First-principles data

Calculations on In0.625Ga0.375Sb/AlSb on In0.625Ga0.375Sb(001) with HSE06 with spin–orbit coupling yield an electron barrier from the first layer into the second of 0.685 eV, a hole barrier from the first layer into the second of 0.320 eV, a calculated first layer's gap of 0.127 eV and a calculated second layer's gap of 1.132 eV.